Simulation summary

According to r2SCAN meta-GGA, Eu2SiO3Cl2 (I4/m, #87) has a lattice vibrational free energy at 50 K of 58 meV per atom, a lattice vibrational free energy at 100 K of 54 meV per atom, a lattice vibrational free energy at 200 K of 38 meV per atom, a lattice vibrational free energy at 298 K of 13 meV per atom, a lattice vibrational free energy at 600 K of -101 meV per atom and a lattice vibrational free energy at 1000 K of -307 meV per atom.
According to r2SCAN+U, MgVO2 (Fd-3m) has a lattice vibrational free energy at 50 K of 69 meV per atom, a lattice vibrational free energy at 100 K of 69 meV per atom, a lattice vibrational free energy at 200 K of 64 meV per atom, a lattice vibrational free energy at 298 K of 52 meV per atom, a lattice vibrational free energy at 600 K of -21 meV per atom and a lattice vibrational free energy at 1000 K of -173 meV per atom.
According to r2SCAN+rVV10, CsPO2S (P-1, #2) has a lattice vibrational free energy at 50 K of 67 meV per atom, a lattice vibrational free energy at 100 K of 63 meV per atom, a lattice vibrational free energy at 200 K of 46 meV per atom, a lattice vibrational free energy at 298 K of 21 meV per atom, a lattice vibrational free energy at 600 K of -91 meV per atom and a lattice vibrational free energy at 1000 K of -294 meV per atom.
At the r2SCAN meta-GGA level, Sc4Ir7Si6 (Im-3m, #229) shows a lattice vibrational free energy at 50 K of 41 meV per atom, a lattice vibrational free energy at 100 K of 38 meV per atom, a lattice vibrational free energy at 200 K of 23 meV per atom, a lattice vibrational free energy at 298 K of -2 meV per atom, a lattice vibrational free energy at 600 K of -118 meV per atom and a lattice vibrational free energy at 1000 K of -332 meV per atom.
At the r2SCAN+U level, Ba2CoMoO6 (Fm-3m, #225) shows a lattice vibrational free energy at 50 K of 56 meV per atom, a lattice vibrational free energy at 100 K of 54 meV per atom, a lattice vibrational free energy at 200 K of 43 meV per atom, a lattice vibrational free energy at 298 K of 23 meV per atom, a lattice vibrational free energy at 600 K of -76 meV per atom and a lattice vibrational free energy at 1000 K of -263 meV per atom.
At the r2SCAN meta-GGA level, half-Heusler titanium cobalt antimonide shows a lattice vibrational free energy at 50 K of 39 meV per atom, a lattice vibrational free energy at 100 K of 37 meV per atom, a lattice vibrational free energy at 200 K of 23 meV per atom, a lattice vibrational free energy at 298 K of 0.0 meV per atom, a lattice vibrational free energy at 600 K of -114 meV per atom and a lattice vibrational free energy at 1000 K of -325 meV per atom.
According to r2SCAN+U, Na2Li3FeO4 (Pnnm, #58) has a lattice vibrational free energy at 50 K of 66 meV per atom, a lattice vibrational free energy at 100 K of 65 meV per atom, a lattice vibrational free energy at 200 K of 56 meV per atom, a lattice vibrational free energy at 298 K of 41 meV per atom, a lattice vibrational free energy at 600 K of -43 meV per atom and a lattice vibrational free energy at 1000 K of -210 meV per atom.
According to r2SCAN+rVV10, ZrSe2S (P2_1/m, #11) has a lattice vibrational free energy at 50 K of 34 meV per atom, a lattice vibrational free energy at 100 K of 30 meV per atom, a lattice vibrational free energy at 200 K of 12 meV per atom, a lattice vibrational free energy at 298 K of -17 meV per atom, a lattice vibrational free energy at 600 K of -146 meV per atom and a lattice vibrational free energy at 1000 K of -378 meV per atom.
At the r2SCAN meta-GGA level, RbLa9Ir4O24 (I4/m, #87) shows a lattice vibrational free energy at 50 K of 55 meV per atom, a lattice vibrational free energy at 100 K of 52 meV per atom, a lattice vibrational free energy at 200 K of 39 meV per atom, a lattice vibrational free energy at 298 K of 18 meV per atom, a lattice vibrational free energy at 600 K of -86 meV per atom and a lattice vibrational free energy at 1000 K of -280 meV per atom.
According to r2SCAN meta-GGA, Ba2HfZrO6 (Fm-3m) has a lattice vibrational free energy at 50 K of 52 meV per atom, a lattice vibrational free energy at 100 K of 49 meV per atom, a lattice vibrational free energy at 200 K of 36 meV per atom, a lattice vibrational free energy at 298 K of 13 meV per atom, a lattice vibrational free energy at 600 K of -94 meV per atom and a lattice vibrational free energy at 1000 K of -293 meV per atom.
At the r2SCAN meta-GGA level, YVOSe2 (C2/m, #12) shows a lattice vibrational free energy at 50 K of 39 meV per atom, a lattice vibrational free energy at 100 K of 36 meV per atom, a lattice vibrational free energy at 200 K of 20 meV per atom, a lattice vibrational free energy at 298 K of -6 meV per atom, a lattice vibrational free energy at 600 K of -128 meV per atom and a lattice vibrational free energy at 1000 K of -347 meV per atom.
At the r2SCAN+U+rVV10 level, MoOCl3 (molybdenum oxytrichloride) (P2_1/c, #14) shows a lattice vibrational free energy at 50 K of 45 meV per atom, a lattice vibrational free energy at 100 K of 40 meV per atom, a lattice vibrational free energy at 200 K of 22 meV per atom, a lattice vibrational free energy at 298 K of -6 meV per atom, a lattice vibrational free energy at 600 K of -132 meV per atom and a lattice vibrational free energy at 1000 K of -357 meV per atom.
At the r2SCAN+rVV10 level, Cd3ZnTe4 (I-42m, #121) shows a lattice vibrational free energy at 50 K of 18 meV per atom, a lattice vibrational free energy at 100 K of 10 meV per atom, a lattice vibrational free energy at 200 K of -20 meV per atom, a lattice vibrational free energy at 298 K of -62 meV per atom, a lattice vibrational free energy at 600 K of -236 meV per atom and a lattice vibrational free energy at 1000 K of -525 meV per atom.
According to r2SCAN+U, Ba2LaWO6 (C2/m, #12) has a lattice vibrational free energy at 50 K of 48 meV per atom, a lattice vibrational free energy at 100 K of 45 meV per atom, a lattice vibrational free energy at 200 K of 29 meV per atom, a lattice vibrational free energy at 298 K of 4 meV per atom, a lattice vibrational free energy at 600 K of -111 meV per atom and a lattice vibrational free energy at 1000 K of -321 meV per atom.
According to r2SCAN+rVV10, NbOCl3 (P-421m) has a lattice vibrational free energy at 50 K of 44 meV per atom, a lattice vibrational free energy at 100 K of 40 meV per atom, a lattice vibrational free energy at 200 K of 23 meV per atom, a lattice vibrational free energy at 298 K of -5 meV per atom, a lattice vibrational free energy at 600 K of -128 meV per atom and a lattice vibrational free energy at 1000 K of -348 meV per atom.
At the r2SCAN meta-GGA level, GdPt2Si2 (P4/nmm, #129) shows a lattice vibrational free energy at 50 K of 33 meV per atom, a lattice vibrational free energy at 100 K of 29 meV per atom, a lattice vibrational free energy at 200 K of 8 meV per atom, a lattice vibrational free energy at 298 K of -23 meV per atom, a lattice vibrational free energy at 600 K of -159 meV per atom and a lattice vibrational free energy at 1000 K of -399 meV per atom.
At the r2SCAN meta-GGA level, Zn3FeCr8S16 (R3m) shows a lattice vibrational free energy at 50 K of 46 meV per atom, a lattice vibrational free energy at 100 K of 44 meV per atom, a lattice vibrational free energy at 200 K of 33 meV per atom, a lattice vibrational free energy at 298 K of 12 meV per atom, a lattice vibrational free energy at 600 K of -91 meV per atom and a lattice vibrational free energy at 1000 K of -287 meV per atom.
According to r2SCAN meta-GGA, Y3InC (Pm-3m) has a lattice vibrational free energy at 50 K of 34 meV per atom, a lattice vibrational free energy at 100 K of 30 meV per atom, a lattice vibrational free energy at 200 K of 11 meV per atom, a lattice vibrational free energy at 298 K of -20 meV per atom, a lattice vibrational free energy at 600 K of -154 meV per atom and a lattice vibrational free energy at 1000 K of -390 meV per atom.
At the r2SCAN+rVV10 level, galenobismutite (PbBi2S4) shows a lattice vibrational free energy at 50 K of 24 meV per atom, a lattice vibrational free energy at 100 K of 18 meV per atom, a lattice vibrational free energy at 200 K of -8 meV per atom, a lattice vibrational free energy at 298 K of -45 meV per atom, a lattice vibrational free energy at 600 K of -202 meV per atom and a lattice vibrational free energy at 1000 K of -469 meV per atom.
According to r2SCAN meta-GGA, Ti4TaC5 (I4/m) has a lattice vibrational free energy at 50 K of 81 meV per atom, a lattice vibrational free energy at 100 K of 80 meV per atom, a lattice vibrational free energy at 200 K of 75 meV per atom, a lattice vibrational free energy at 298 K of 64 meV per atom, a lattice vibrational free energy at 600 K of -4 meV per atom and a lattice vibrational free energy at 1000 K of -147 meV per atom.
According to r2SCAN meta-GGA, AgBiCu2F8 (I422, #97) has a lattice vibrational free energy at 50 K of 42 meV per atom, a lattice vibrational free energy at 100 K of 39 meV per atom, a lattice vibrational free energy at 200 K of 22 meV per atom, a lattice vibrational free energy at 298 K of -4 meV per atom, a lattice vibrational free energy at 600 K of -124 meV per atom and a lattice vibrational free energy at 1000 K of -341 meV per atom.
At the r2SCAN+rVV10 level, BaBi2F12 (P-1, #2) shows a lattice vibrational free energy at 50 K of 47 meV per atom, a lattice vibrational free energy at 100 K of 44 meV per atom, a lattice vibrational free energy at 200 K of 28 meV per atom, a lattice vibrational free energy at 298 K of 3 meV per atom, a lattice vibrational free energy at 600 K of -113 meV per atom and a lattice vibrational free energy at 1000 K of -325 meV per atom.
According to r2SCAN+U, CaMgNiF6 (P-31c) has a lattice vibrational free energy at 50 K of 53 meV per atom, a lattice vibrational free energy at 100 K of 52 meV per atom, a lattice vibrational free energy at 200 K of 42 meV per atom, a lattice vibrational free energy at 298 K of 23 meV per atom, a lattice vibrational free energy at 600 K of -72 meV per atom and a lattice vibrational free energy at 1000 K of -257 meV per atom.
At the r2SCAN+rVV10 level, Ba3LaYS6 (R-3c, #167) shows a lattice vibrational free energy at 50 K of 29 meV per atom, a lattice vibrational free energy at 100 K of 24 meV per atom, a lattice vibrational free energy at 200 K of 3 meV per atom, a lattice vibrational free energy at 298 K of -28 meV per atom, a lattice vibrational free energy at 600 K of -169 meV per atom and a lattice vibrational free energy at 1000 K of -415 meV per atom.
According to r2SCAN meta-GGA, Er2Mg2Ru (I4/mmm, #139) has a lattice vibrational free energy at 50 K of 25 meV per atom, a lattice vibrational free energy at 100 K of 21 meV per atom, a lattice vibrational free energy at 200 K of -2 meV per atom, a lattice vibrational free energy at 298 K of -35 meV per atom, a lattice vibrational free energy at 600 K of -182 meV per atom and a lattice vibrational free energy at 1000 K of -436 meV per atom.
At the r2SCAN meta-GGA level, pyrite-type copper ditelluride shows a lattice vibrational free energy at 50 K of 16 meV per atom, a lattice vibrational free energy at 100 K of 9 meV per atom, a lattice vibrational free energy at 200 K of -22 meV per atom, a lattice vibrational free energy at 298 K of -64 meV per atom, a lattice vibrational free energy at 600 K of -239 meV per atom and a lattice vibrational free energy at 1000 K of -531 meV per atom.
At the r2SCAN+U+rVV10 level, Tutton salt Tl2Mn(SO4)2·6H2O shows a lattice vibrational free energy at 50 K of 168 meV per atom, a lattice vibrational free energy at 100 K of 165 meV per atom, a lattice vibrational free energy at 200 K of 155 meV per atom, a lattice vibrational free energy at 298 K of 139 meV per atom, a lattice vibrational free energy at 600 K of 65 meV per atom and a lattice vibrational free energy at 1000 K of -77 meV per atom.
At the r2SCAN meta-GGA level, NdTeF (P4/nmm, #129) shows a lattice vibrational free energy at 50 K of 27 meV per atom, a lattice vibrational free energy at 100 K of 22 meV per atom, a lattice vibrational free energy at 200 K of 1 meV per atom, a lattice vibrational free energy at 298 K of -32 meV per atom, a lattice vibrational free energy at 600 K of -176 meV per atom and a lattice vibrational free energy at 1000 K of -427 meV per atom.
According to r2SCAN meta-GGA, Er2SiO4Se (Pbcm, #57) has a lattice vibrational free energy at 50 K of 68 meV per atom, a lattice vibrational free energy at 100 K of 66 meV per atom, a lattice vibrational free energy at 200 K of 55 meV per atom, a lattice vibrational free energy at 298 K of 36 meV per atom, a lattice vibrational free energy at 600 K of -59 meV per atom and a lattice vibrational free energy at 1000 K of -238 meV per atom.
According to r2SCAN+U, MnB2S4O16 (P2_1/c, #14) has a lattice vibrational free energy at 50 K of 108 meV per atom, a lattice vibrational free energy at 100 K of 106 meV per atom, a lattice vibrational free energy at 200 K of 98 meV per atom, a lattice vibrational free energy at 298 K of 85 meV per atom, a lattice vibrational free energy at 600 K of 17 meV per atom and a lattice vibrational free energy at 1000 K of -122 meV per atom.
At the r2SCAN meta-GGA level, LiGaSe2 (Pna21) shows a lattice vibrational free energy at 50 K of 36 meV per atom, a lattice vibrational free energy at 100 K of 32 meV per atom, a lattice vibrational free energy at 200 K of 13 meV per atom, a lattice vibrational free energy at 298 K of -16 meV per atom, a lattice vibrational free energy at 600 K of -146 meV per atom and a lattice vibrational free energy at 1000 K of -377 meV per atom.
At the r2SCAN meta-GGA level, scheelite-type KTcO4 (I41/a) shows a lattice vibrational free energy at 50 K of 66 meV per atom, a lattice vibrational free energy at 100 K of 62 meV per atom, a lattice vibrational free energy at 200 K of 47 meV per atom, a lattice vibrational free energy at 298 K of 23 meV per atom, a lattice vibrational free energy at 600 K of -84 meV per atom and a lattice vibrational free energy at 1000 K of -281 meV per atom.